DFT results

r2SCAN with HSE06 band edges gives a Vac_Ni center in NiBaO2 (Cmcm) (remark: further charges may be stable) a number of singly occupied orbitals in the -1 charge state of 1 and a number of singly occupied orbitals in the -2 charge state of 0.00.
r2SCAN with HSE06 band edges predicts that an O_As center in Be2Si2AsP3 (C2) has a number of singly occupied orbitals in the +1 charge state of 0.00, a number of singly occupied orbitals in the 0 charge state of 1 and a number of singly occupied orbitals in the -1 charge state of 0.00.